compound	symmetry	system	method	remark	density of states within about 0.4 eV of the Fermi level [states/eV per atom]
TiPtSe3Te	-	sheet	DFT-r2SCAN	doubtful	0.194
Sn₃Ge₅	Pm	antimony incorporated on the tin sublattice (site 6 of 6), 8.33% Sb	LAK	-	0.159
PtNi₃Ge₂Si₂	Pm	-	DFT-PBEsol	-	0.302
TiNiAl₄	Amm2	-	TPSS	-	0.492